We ran r2SCAN on Ga₂NP in P4̄m2 and found that its softest optical mode frequency at q = 0 (negative if unstable) is 92.65 cm⁻¹.
We ran PET-MAD-S 1.6 (machine-learned potential) on Ba2N2F in C2/c and found that its softest optical mode frequency at q = 0 (negative if unstable) is 65.49 cm⁻¹.